Relaxed structures from a DFT study of interstitial O near the interface of Al2O3 on 4H-SiC(0001)

They can include metastable forms and reference structures, such as a clean host or a free molecule. Learned potentials proposed many of the starting structures, and made any amorphous part.

A periodic cell (Al50C75H4O82Si75, charge -2), relaxed in r2SCAN:
286
Lattice="11.0974 0 0 -0.4268 11.0892 0 0.2194 0.2714 24.2736" pbc="T T T"
C 8.149 0.799 0.088
C 4.261 4.43 0.11
C 6.475 6.686 0.214
C 0.437 8.23 0.155
C 5.573 9.631 0.188
C 0.063 0.132 0.297
C 5.167 1.516 0.331
C 10.314 3.081 0.288
C 7.317 3.739 0.265
C 3.443 7.538 0.289
C 8.655 8.934 0.273
C 2.554 10.473 0.341
C 2.14 2.359 0.379
C 1.26 5.262 0.382
C 9.443 5.991 0.428
Si 4.734 6.181 0.719
Si 6.471 0.268 0.791
Si 8.591 2.515 0.807
Si 5.589 3.277 0.812
Si 1.7 7.033 0.84
Si 6.874 8.415 0.795
Si 8.981 10.706 0.817
Si 3.474 1.101 0.949
Si 7.714 5.46 0.89
Si 3.92 9.22 0.922
Si 0.845 9.905 0.897
Si 0.427 1.859 0.967
Si 2.63 4.07 0.953
Si 9.9 7.713 0.954
Si 10.684 4.755 1.065
C 6.456 0.309 2.727
C 8.585 2.522 2.748
C 5.582 3.284 2.744
C 4.723 6.235 2.69
C 6.895 8.451 2.722
C 9.014 10.688 2.743
C 3.444 1.083 2.811
C 0.467 1.815 2.836
C 2.601 4.046 2.827
C 7.718 5.485 2.789
C 1.744 6.992 2.762
C 9.875 7.72 2.826
C 3.878 9.227 2.795
C 0.888 9.935 2.786
C 10.701 4.757 2.899
Si 1.74 0.57 3.423
Si 9.846 1.311 3.416
Si 6.871 2.042 3.36
Si 3.893 2.811 3.42
Si 8.979 4.244 3.432
Si 6.002 5.007 3.375
Si 3.037 5.773 3.396
Si 8.15 7.214 3.397
Si 5.174 7.957 3.351
Si 2.174 8.707 3.409
Si 10.277 9.452 3.412
Si 7.305 10.177 3.368
Si 4.329 10.935 3.404
Si 0.901 3.533 3.464
Si 0.051 6.495 3.45
C 1.751 0.562 5.312
C 9.855 1.308 5.314
C 6.867 2.042 5.278
C 3.888 2.79 5.312
C 0.904 3.523 5.342
C 8.995 4.254 5.324
C 6.009 5.007 5.285
C 3.035 5.754 5.301
C 0.051 6.485 5.333
C 8.152 7.219 5.298
C 5.168 7.956 5.269
C 2.178 8.697 5.306
C 10.285 9.447 5.305
C 7.302 10.173 5.277
C 4.315 10.922 5.297
Si 6.45 0.316 5.909
Si 3.461 1.06 5.923
Si 0.471 1.792 5.937
Si 8.565 2.532 5.931
Si 5.6 3.282 5.916
Si 2.613 4.026 5.937
Si 10.71 4.754 5.943
Si 7.717 5.494 5.923
Si 4.741 6.239 5.92
Si 1.757 6.974 5.942
Si 9.858 7.718 5.927
Si 6.871 8.45 5.913
Si 3.892 9.19 5.914
Si 0.898 9.925 5.93
Si 9.001 10.671 5.924
C 6.444 0.306 7.797
C 3.462 1.054 7.806
C 0.477 1.785 7.82
C 8.565 2.529 7.822
C 5.605 3.281 7.807
C 2.614 4.015 7.825
C 10.713 4.746 7.827
C 7.728 5.495 7.81
C 4.744 6.233 7.814
C 1.757 6.959 7.83
C 9.861 7.714 7.806
C 6.868 8.447 7.806
C 3.89 9.185 7.812
C 0.904 9.912 7.813
C 9.004 10.665 7.808
Si 8.139 0.795 8.44
Si 5.175 1.55 8.423
Si 2.189 2.286 8.444
Si 10.28 3.011 8.437
Si 4.325 4.505 8.449
Si 9.434 5.993 8.448
Si 8.574 8.938 8.443
Si 2.609 10.418 8.444
Si 10.721 11.14 8.438
Si 7.303 3.785 8.466
Si 1.325 5.233 8.466
Si 6.453 6.72 8.457
Si 3.464 7.461 8.456
Si 0.471 8.186 8.452
Si 5.596 9.674 8.46
C 8.125 0.782 10.33
C 5.175 1.555 10.29
C 2.197 2.284 10.348
C 10.271 2.99 10.314
C 4.325 4.493 10.347
C 9.45 6.002 10.318
C 6.459 6.712 10.341
C 0.481 8.168 10.343
C 8.573 8.939 10.319
C 2.611 10.421 10.339
C 10.73 11.12 10.321
C 7.312 3.797 10.387
C 1.322 5.209 10.373
C 3.457 7.454 10.354
C 5.59 9.666 10.37
Si 3.485 1.057 10.938
Si 0.476 1.766 10.902
Si 8.558 2.502 10.899
Si 9.001 10.653 10.918
Si 6.411 0.309 10.976
Si 5.608 3.262 10.956
Si 2.621 4.003 10.956
Si 10.678 4.727 10.954
Si 7.775 5.548 11.04
Si 4.76 6.227 10.953
Si 1.752 6.928 10.97
Si 9.858 7.722 10.964
Si 6.875 8.428 11.008
Si 3.883 9.178 10.967
Si 0.914 9.885 10.955
H 0.508 1.725 12.375
H 4.731 6.201 12.444
O 10.541 4.644 12.534
O 9.085 10.714 12.55
O 6.215 0.403 12.612
O 3.61 1.118 12.599
O 8.454 2.409 12.551
O 5.571 3.144 12.622
O 2.761 3.996 12.632
O 1.845 6.882 12.625
O 9.762 7.879 12.611
O 6.918 8.294 12.604
O 3.783 9.277 12.613
O 0.927 9.693 12.594
O 7.966 5.724 12.661
Al 4.288 10.872 13.537
Al 3.919 2.797 13.601
Al 8.096 7.399 13.581
Al 6.907 2.265 13.707
Al 9.356 4.051 13.698
Al 2.066 8.479 13.673
Al 10.187 9.379 13.722
Al 9.59 1.001 13.776
Al 2.591 5.393 13.949
O 10.347 2.579 14.148
O 10.521 11.081 14.411
O 7.722 3.711 14.54
O 7.978 0.969 14.59
O 5.041 1.748 14.597
O 8.718 8.833 14.626
O 2.763 10.145 14.605
O 3.931 4.313 14.74
O 2.938 7.055 14.706
O 0.522 8.71 14.744
O 2.086 1.71 14.756
Al 1.157 11.059 14.831
O 1.266 4.558 14.92
Al 0.744 2.81 15.042
O 9.748 5.169 15.076
O 5.237 10.335 15.099
O 7.599 6.756 15.244
Al 7.847 5.049 15.746
Al 6.723 11.111 15.787
Al 0.137 5.5 15.95
Al 3.918 9.553 16.073
Al 4.746 1.35 16.288
Al 8.144 8.303 16.256
Al 4.462 4.349 16.433
Al 2.921 7.131 16.481
O 11.104 2.381 16.631
O 1.043 6.862 16.587
Al 0.455 8.593 16.573
O 0.694 10.646 16.57
O 6.246 4.265 16.681
O 6.406 1.316 16.829
O 4.593 7.955 16.776
O 2.378 8.849 16.85
O 7.459 9.955 16.867
O 3.558 11.049 17.043
O 4.025 2.74 17.127
O 9.78 8.436 17.071
O 3.264 5.49 17.248
O 8.774 4.979 17.326
Al 0.331 0.899 17.507
O 0.3 4.715 17.575
Al 6.94 2.818 17.68
Al 10.025 3.549 17.698
O 8.637 2.445 17.794
O 7.254 7.467 17.764
Al 1.998 10.422 17.871
O 1.911 1.067 18.334
Al 1.833 5.169 18.367
Al 8.43 6.305 18.439
Al 5.452 7.751 18.361
Al 3.258 2.146 18.608
O 0.651 8.957 18.584
O 9.843 11.252 18.557
Al 7.241 10.181 18.662
Al 9.974 8.793 18.861
O 5.602 9.528 18.89
O 2.294 3.558 19.153
Al 9.174 1.401 19.275
O 10.511 2.741 19.277
O 6.4 3.247 19.288
O 9.764 7.056 19.339
O 7.583 0.652 19.39
O 2.717 10.028 19.422
O 4.565 1.283 19.535
O 5.594 6.274 19.466
O 1.59 6.391 19.635
O 3.73 7.782 19.556
Al 2.007 8.276 19.631
O 8.409 9.274 19.623
Al 4.359 10.552 19.672
O 8.12 5.327 19.857
Al 0.922 2.9 20.096
Al 6.419 4.855 20.123
Al 5.456 2.436 20.688
Al 4.433 6.755 20.773
O 4.904 4.142 20.899
Al 9.365 6.183 20.93
O 1.336 1.391 20.98
O 10.418 9.675 21.142
O 9.515 1.108 21.214
O 0.739 4.208 21.222
Al 1.415 5.921 21.42
O 1.675 8.586 21.424
Al 8.578 9.205 21.429
O 4.425 10.165 21.418
Al 11.051 0.322 21.512
O 3.219 5.783 21.716
O 10.913 6.839 21.691
O 8.31 7.437 21.701
O 5.645 7.763 21.75
O 4.064 2.204 21.932
O 7.037 2.346 21.853
O 6.75 5.205 21.949
O 7.184 10.267 21.937
O 9.348 4.587 22.077
Al 2.961 9.478 22.171
Al 8.081 0.911 22.286
Al 2.504 1.461 22.363
Al 3.907 4.136 22.391
Al 0.047 8.479 22.415
Al 6.897 6.821 22.54
Al 5.66 9.449 22.481
Al 7.738 3.917 22.583
Al 10.939 4.13 22.776
O 0.547 0.62 23.143
O 9.354 9.229 23.149
O 2.6 10.947 23.098
O 2.191 3 23.205
O 3.709 8.31 23.189
O 1.09 5.402 23.257
H 5.308 1.777 23.515
H 9.732 6.269 23.614

A periodic cell (Al50C75H4O82Si75, charge -2), relaxed in r2SCAN:
286
Lattice="11.0974 0 0 -0.4268 11.0892 0 0.2194 0.2714 24.2736" pbc="T T T"
C 8.173 0.798 0.139
C 10.34 3.121 0.249
C 7.325 3.752 0.232
C 4.292 4.478 0.172
C 6.463 6.69 0.171
C 0.422 8.217 0.206
C 5.58 9.658 0.229
C 0.021 0.16 0.29
C 5.181 1.55 0.346
C 3.444 7.585 0.339
C 8.663 8.938 0.274
C 2.604 10.545 0.325
C 2.23 2.384 0.373
C 1.298 5.282 0.384
C 9.454 6.007 0.428
Si 6.486 0.284 0.814
Si 8.62 2.531 0.793
Si 5.614 3.301 0.846
Si 4.74 6.228 0.755
Si 6.877 8.432 0.782
Si 0.861 9.943 0.815
Si 0.469 1.883 0.891
Si 7.719 5.478 0.866
Si 1.699 7.059 0.855
Si 3.92 9.27 0.949
Si 8.992 10.708 0.884
Si 3.495 1.125 1.01
Si 2.647 4.099 0.989
Si 9.908 7.723 0.984
Si 10.707 4.776 1.055
C 6.467 0.33 2.748
C 8.605 2.545 2.737
C 4.734 6.262 2.711
C 6.902 8.46 2.722
C 0.904 9.968 2.749
C 0.498 1.843 2.794
C 5.603 3.304 2.763
C 2.62 4.064 2.849
C 7.727 5.504 2.775
C 1.757 7.009 2.776
C 9.878 7.735 2.847
C 3.891 9.256 2.825
C 9.014 10.691 2.783
C 3.474 1.106 2.855
C 10.72 4.778 2.891
Si 1.755 0.591 3.416
Si 9.873 1.33 3.399
Si 6.894 2.058 3.369
Si 3.912 2.831 3.444
Si 8.995 4.266 3.422
Si 6.017 5.031 3.384
Si 3.047 5.797 3.413
Si 8.157 7.231 3.403
Si 5.181 7.984 3.365
Si 2.182 8.737 3.406
Si 10.3 9.471 3.413
Si 7.309 10.187 3.386
Si 4.345 10.954 3.434
Si 0.914 3.548 3.462
Si 0.064 6.514 3.457
C 1.759 0.581 5.313
C 9.872 1.327 5.305
C 6.884 2.06 5.285
C 3.902 2.812 5.331
C 0.914 3.539 5.344
C 9.006 4.274 5.318
C 6.021 5.027 5.292
C 3.044 5.773 5.314
C 0.06 6.5 5.34
C 8.159 7.235 5.304
C 5.177 7.975 5.282
C 2.183 8.719 5.311
C 10.301 9.464 5.309
C 7.308 10.186 5.292
C 4.328 10.942 5.322
Si 6.462 0.334 5.92
Si 3.469 1.078 5.933
Si 0.482 1.809 5.941
Si 8.582 2.55 5.928
Si 5.614 3.3 5.924
Si 2.621 4.044 5.945
Si 10.72 4.77 5.945
Si 7.729 5.512 5.926
Si 4.751 6.258 5.928
Si 1.764 6.995 5.949
Si 9.867 7.735 5.929
Si 6.879 8.465 5.922
Si 3.898 9.208 5.925
Si 0.908 9.945 5.937
Si 9.014 10.688 5.922
C 6.454 0.326 7.805
C 3.466 1.07 7.817
C 0.485 1.799 7.828
C 8.577 2.545 7.821
C 5.615 3.296 7.815
C 2.619 4.03 7.833
C 10.72 4.761 7.831
C 7.737 5.511 7.813
C 4.75 6.249 7.82
C 1.762 6.977 7.838
C 9.866 7.73 7.81
C 6.875 8.461 7.811
C 3.894 9.202 7.824
C 0.911 9.931 7.823
C 9.014 10.682 7.811
Si 8.149 0.813 8.443
Si 5.181 1.565 8.429
Si 10.289 3.025 8.443
Si 8.58 8.954 8.446
Si 10.728 11.155 8.45
Si 2.195 2.3 8.454
Si 7.316 3.8 8.463
Si 4.331 4.522 8.451
Si 1.33 5.249 8.47
Si 9.441 6.009 8.453
Si 6.459 6.735 8.459
Si 3.469 7.477 8.464
Si 0.473 8.204 8.459
Si 5.605 9.691 8.46
Si 2.612 10.435 8.46
C 8.13 0.799 10.335
C 5.178 1.569 10.299
C 10.277 3.002 10.321
C 4.329 4.508 10.348
C 9.453 6.014 10.327
C 6.461 6.725 10.339
C 0.475 8.184 10.349
C 8.574 8.951 10.323
C 10.733 11.132 10.338
C 2.202 2.296 10.361
C 7.322 3.81 10.38
C 1.324 5.222 10.378
C 3.458 7.468 10.361
C 5.6 9.684 10.361
C 2.611 10.437 10.362
Si 0.48 1.779 10.916
Si 8.563 2.516 10.905
Si 5.621 3.281 10.936
Si 9.001 10.664 10.92
Si 6.418 0.323 10.979
Si 3.489 1.073 10.957
Si 2.625 4.019 10.956
Si 10.681 4.738 10.963
Si 7.774 5.558 11.037
Si 4.763 6.243 10.959
Si 1.746 6.946 10.968
Si 9.853 7.734 10.975
Si 6.873 8.441 11.005
Si 3.897 9.193 10.963
Si 0.913 9.891 10.984
H 0.516 1.738 12.389
H 4.738 6.213 12.448
O 10.538 4.638 12.543
O 6.216 0.418 12.619
O 3.632 1.146 12.632
O 8.448 2.428 12.561
O 5.602 3.177 12.604
O 2.776 3.997 12.634
O 1.789 6.895 12.616
O 9.727 7.882 12.626
O 6.897 8.3 12.601
O 3.852 9.301 12.597
O 0.906 9.676 12.624
O 9.056 10.711 12.554
O 7.944 5.723 12.659
Al 4.274 10.839 13.494
Al 4.02 2.849 13.562
Al 8.054 7.385 13.582
Al 6.894 2.268 13.727
Al 9.356 4.014 13.694
Al 1.942 8.4 13.729
Al 10.105 9.363 13.748
Al 9.568 0.979 13.788
Al 2.547 5.314 13.99
O 10.336 2.545 14.156
O 10.454 11.037 14.448
O 7.963 0.969 14.608
O 5.111 1.855 14.63
O 7.721 3.696 14.567
O 8.634 8.838 14.646
O 2.705 10.033 14.603
O 3.93 4.289 14.741
O 2.824 6.97 14.721
O 0.427 8.678 14.787
O 2.017 1.568 14.883
Al 1.084 10.94 14.886
O 1.244 4.445 14.957
Al 0.705 2.696 15.106
O 9.737 5.145 15.069
O 5.145 10.446 15.127
O 7.589 6.728 15.238
Al 7.895 5.044 15.742
Al 6.698 11.112 15.787
Al 0.116 5.409 15.974
Al 3.846 9.508 16.046
Al 4.736 1.256 16.258
Al 8.084 8.284 16.278
Al 4.442 4.259 16.433
Al 2.894 7.068 16.498
O 0.978 6.791 16.605
O 4.597 7.917 16.59
Al 0.342 8.503 16.64
O 0.599 10.548 16.62
O 10.966 2.258 16.663
O 6.226 4.24 16.727
O 6.396 1.293 16.89
O 2.335 8.773 16.859
O 7.372 9.951 16.89
O 4.023 2.644 17.143
O 9.673 8.377 17.145
O 3.485 10.991 17.055
O 3.238 5.386 17.207
O 8.802 4.943 17.339
Al 0.254 0.806 17.57
O 0.309 4.576 17.572
Al 6.883 2.838 17.697
O 7.186 7.364 17.725
Al 10.019 3.455 17.784
Al 1.921 10.303 17.888
O 8.554 2.457 18.062
Al 5.391 7.653 18.229
Al 1.856 4.992 18.348
O 1.855 0.942 18.385
Al 8.499 6.347 18.403
O 9.688 11.108 18.537
Al 3.251 1.995 18.609
O 0.594 8.868 18.581
Al 7.071 10.221 18.666
O 5.49 9.462 18.806
Al 9.889 8.929 19.023
O 3.71 7.567 19.051
O 2.335 3.428 19.177
O 10.613 2.566 19.304
O 6.207 3.307 19.344
Al 9.192 1.311 19.432
O 9.728 7.121 19.396
O 2.626 9.843 19.444
O 4.576 1.093 19.52
O 5.536 6.22 19.511
Al 2.025 8.053 19.457
O 7.352 0.724 19.561
O 1.562 6.221 19.553
O 8.135 9.227 19.587
Al 4.248 10.376 19.642
O 8.183 5.31 19.825
Al 6.522 4.92 20.021
Al 0.985 2.825 20.209
Al 5.994 1.916 20.449
Al 4.208 6.875 20.664
Al 9.403 6.233 20.944
O 10.142 9.461 20.914
O 1.585 1.374 21.088
O 9.65 0.877 21.16
O 0.719 4.214 21.221
O 2.494 7.771 21.236
Al 1.558 5.984 21.402
Al 8.405 9.119 21.384
O 4.328 10.091 21.376
O 3.454 5.409 21.481
O 4.512 2.549 21.611
Al -0.185 11.118 21.573
O 10.98 6.882 21.719
O 8.172 7.326 21.699
O 5.493 7.721 21.724
O 7.295 2.243 21.795
O 6.454 4.976 21.843
O 1.075 9.832 22.006
O 7.108 10.228 21.997
Al 3.058 1.513 22.134
O 9.289 4.665 22.075
Al 2.759 9.409 22.108
Al 8.309 0.787 22.379
Al 7.722 3.869 22.546
Al 6.714 6.708 22.472
Al -0.098 8.538 22.49
Al 5.504 9.417 22.549
Al 4.027 4.115 22.561
Al 10.913 4.238 22.748
O 9.314 9.167 23.121
O 2.925 11.133 23.121
O 11.129 0.679 23.177
O 2.658 2.892 23.178
O 1.252 5.347 23.227
O 3.743 8.524 23.298
H 5.367 1.806 23.527
H 9.736 6.321 23.615

A periodic cell (Al50C75H4O82Si75, charge -1, net moment 1 μB), relaxed in r2SCAN:
286
Lattice="11.0974 0 0 -0.4268 11.0892 0 0.2194 0.2714 24.2736" pbc="T T T"
C 8.189 0.8 0.131
C 0.074 0.18 0.248
C 10.339 3.127 0.243
C 7.324 3.753 0.228
C 4.295 4.481 0.169
C 6.466 6.695 0.168
C 0.419 8.201 0.199
C 5.575 9.665 0.225
C 5.184 1.552 0.342
C 3.442 7.589 0.332
C 8.682 8.945 0.259
C 2.585 10.566 0.304
C 2.235 2.392 0.368
C 1.298 5.281 0.381
C 9.451 6.005 0.423
Si 6.483 0.286 0.821
Si 8.619 2.542 0.797
Si 5.615 3.305 0.848
Si 4.742 6.231 0.754
Si 6.869 8.432 0.787
Si 0.864 9.891 0.836
Si 0.473 1.923 0.911
Si 7.719 5.478 0.867
Si 1.704 7.05 0.859
Si 8.96 10.697 0.896
Si 3.496 1.133 1.014
Si 2.653 4.108 0.991
Si 9.909 7.712 0.986
Si 3.915 9.265 0.953
Si 10.708 4.782 1.056
C 6.472 0.334 2.745
C 8.606 2.549 2.734
C 4.736 6.266 2.706
C 6.907 8.465 2.718
C 0.906 9.965 2.746
C 0.5 1.846 2.796
C 5.604 3.307 2.76
C 2.622 4.066 2.848
C 7.727 5.506 2.772
C 1.758 7.009 2.775
C 9.879 7.736 2.843
C 3.89 9.261 2.821
C 9.03 10.698 2.768
C 3.476 1.108 2.853
C 10.721 4.78 2.889
Si 1.76 0.593 3.419
Si 9.874 1.342 3.406
Si 6.895 2.065 3.374
Si 3.915 2.835 3.449
Si 8.995 4.271 3.426
Si 6.018 5.034 3.387
Si 3.05 5.798 3.417
Si 8.158 7.23 3.407
Si 5.183 7.985 3.368
Si 2.186 8.732 3.414
Si 10.304 9.464 3.42
Si 7.308 10.189 3.387
Si 4.347 10.957 3.439
Si 0.918 3.555 3.469
Si 0.066 6.513 3.461
C 1.761 0.582 5.31
C 9.874 1.329 5.303
C 6.886 2.063 5.283
C 3.903 2.813 5.33
C 0.916 3.541 5.344
C 9.008 4.276 5.317
C 6.022 5.029 5.29
C 3.046 5.776 5.314
C 0.062 6.502 5.339
C 8.161 7.236 5.302
C 5.179 7.979 5.279
C 2.186 8.721 5.31
C 10.303 9.465 5.307
C 7.315 10.19 5.286
C 4.331 10.944 5.32
Si 6.465 0.338 5.923
Si 3.471 1.08 5.936
Si 0.485 1.811 5.944
Si 8.583 2.553 5.933
Si 5.616 3.303 5.928
Si 7.73 5.514 5.93
Si 4.753 6.26 5.931
Si 9.869 7.736 5.934
Si 6.882 8.467 5.924
Si 3.901 9.211 5.929
Si 0.911 9.947 5.942
Si 9.018 10.691 5.926
Si 2.623 4.046 5.95
Si 10.721 4.772 5.95
Si 1.766 6.996 5.954
C 6.456 0.327 7.803
C 3.468 1.071 7.816
C 0.487 1.801 7.826
C 8.58 2.546 7.82
C 5.617 3.298 7.814
C 2.62 4.032 7.833
C 10.721 4.763 7.831
C 7.739 5.513 7.812
C 4.751 6.252 7.819
C 1.763 6.979 7.838
C 9.868 7.732 7.81
C 6.877 8.464 7.809
C 3.896 9.204 7.823
C 0.913 9.932 7.822
C 9.016 10.684 7.811
Si 8.151 0.815 8.445
Si 5.183 1.567 8.431
Si 10.291 3.027 8.445
Si 8.582 8.955 8.448
Si 2.198 2.302 8.457
Si 7.318 3.802 8.466
Si 4.333 4.524 8.453
Si 1.331 5.25 8.473
Si 9.443 6.011 8.456
Si 6.461 6.737 8.46
Si 3.471 7.478 8.466
Si 0.475 8.206 8.462
Si 5.607 9.693 8.462
Si 2.614 10.437 8.462
Si 10.731 11.157 8.453
C 8.132 0.8 10.335
C 5.18 1.57 10.299
C 10.278 3.003 10.321
C 4.331 4.51 10.347
C 9.455 6.016 10.328
C 6.462 6.727 10.338
C 8.575 8.953 10.322
C 10.735 11.133 10.339
C 2.204 2.298 10.361
C 7.325 3.811 10.379
C 1.325 5.223 10.378
C 3.459 7.47 10.361
C 0.477 8.187 10.35
C 5.601 9.686 10.361
C 2.612 10.439 10.362
Si 0.481 1.781 10.918
Si 8.565 2.518 10.907
Si 5.623 3.283 10.935
Si 9.002 10.665 10.921
Si 6.419 0.324 10.981
Si 3.491 1.075 10.959
Si 2.626 4.02 10.956
Si 10.682 4.739 10.966
Si 7.775 5.56 11.039
Si 4.764 6.245 10.96
Si 1.747 6.947 10.969
Si 9.854 7.735 10.977
Si 6.874 8.442 11.005
Si 3.898 9.195 10.965
Si 0.915 9.893 10.987
H 0.517 1.741 12.391
H 4.74 6.215 12.449
O 10.538 4.637 12.545
O 6.217 0.418 12.62
O 3.633 1.148 12.634
O 8.451 2.427 12.562
O 5.606 3.179 12.602
O 2.776 3.998 12.633
O 1.79 6.894 12.615
O 9.726 7.883 12.627
O 6.896 8.303 12.601
O 3.851 9.303 12.598
O 0.909 9.68 12.627
O 9.058 10.711 12.555
O 7.942 5.725 12.66
Al 4.274 10.841 13.494
Al 4.027 2.855 13.559
Al 8.051 7.385 13.582
Al 6.894 2.269 13.728
Al 9.359 4.009 13.697
Al 1.944 8.398 13.727
Al 10.101 9.363 13.748
Al 9.567 0.978 13.791
Al 2.544 5.312 13.988
O 10.337 2.541 14.163
O 10.448 11.032 14.456
O 7.962 0.97 14.61
O 5.116 1.862 14.63
O 7.721 3.694 14.567
O 8.63 8.838 14.646
O 2.705 10.027 14.61
O 3.929 4.291 14.737
O 2.822 6.969 14.72
O 0.427 8.677 14.786
O 2.014 1.556 14.898
Al 1.08 10.93 14.884
O 1.245 4.439 14.961
Al 0.706 2.69 15.112
O 9.734 5.142 15.074
O 5.136 10.46 15.139
O 7.588 6.728 15.241
Al 7.893 5.043 15.738
Al 6.699 11.114 15.789
Al 0.116 5.404 15.972
Al 3.84 9.507 16.051
Al 4.737 1.244 16.252
Al 8.081 8.282 16.275
Al 4.441 4.254 16.427
Al 2.894 7.063 16.494
O 0.977 6.785 16.608
O 4.595 7.918 16.591
Al 0.343 8.497 16.634
O 0.596 10.536 16.625
O 10.962 2.252 16.675
O 6.222 4.24 16.726
O 6.394 1.287 16.901
O 2.333 8.766 16.872
O 7.373 9.953 16.892
O 4.022 2.637 17.134
O 9.672 8.378 17.145
O 3.481 10.987 17.073
O 3.239 5.383 17.208
O 8.789 4.93 17.344
Al 0.25 0.792 17.562
O 0.301 4.572 17.575
Al 6.884 2.841 17.687
O 7.184 7.365 17.728
Al 10.011 3.45 17.786
Al 1.915 10.297 17.895
O 8.55 2.444 18.067
Al 5.391 7.654 18.223
Al 1.854 4.987 18.337
O 1.843 0.935 18.396
Al 8.492 6.339 18.398
Al 3.246 1.988 18.591
O 0.589 8.861 18.587
O 9.699 11.111 18.565
Al 7.067 10.225 18.663
O 5.489 9.464 18.813
Al 9.884 8.917 19.005
O 3.712 7.572 19.055
O 2.331 3.42 19.173
O 10.589 2.578 19.332
O 6.206 3.304 19.341
Al 9.193 1.315 19.443
O 9.72 7.117 19.394
Al 2.023 8.042 19.444
O 4.566 1.093 19.526
O 1.565 6.214 19.548
O 5.535 6.219 19.513
O 2.615 9.839 19.461
O 7.36 0.72 19.589
O 8.135 9.23 19.583
Al 4.24 10.376 19.636
O 8.177 5.31 19.832
Al 6.517 4.915 20.015
Al 0.981 2.825 20.201
Al 5.987 1.913 20.438
Al 4.21 6.868 20.654
Al 9.397 6.229 20.936
O 10.14 9.447 20.913
O 1.564 1.367 21.098
O 9.662 0.86 21.203
O 0.729 4.211 21.225
O 2.485 7.76 21.234
Al 1.564 5.976 21.39
Al 8.396 9.116 21.367
O 4.318 10.102 21.38
O 3.454 5.407 21.479
Al -0.181 11.091 21.525
O 4.507 2.549 21.616
O 10.976 6.867 21.718
O 8.177 7.331 21.71
O 5.486 7.721 21.727
O 7.283 2.241 21.799
O 6.447 4.975 21.843
O 1.069 9.825 22.005
O 7.097 10.216 21.999
Al 3.055 1.518 22.122
O 9.285 4.663 22.076
Al 2.754 9.394 22.078
Al 8.268 0.778 22.359
Al 7.718 3.871 22.541
Al 6.712 6.708 22.466
Al -0.099 8.523 22.471
Al 5.491 9.41 22.543
Al 4.033 4.119 22.555
Al 10.913 4.253 22.74
O 9.321 9.199 23.119
O 2.897 11.136 23.127
O 11.241 0.667 23.194
O 2.652 2.89 23.181
O 1.254 5.35 23.228
O 3.736 8.539 23.297
H 5.365 1.81 23.523
H 9.732 6.32 23.609
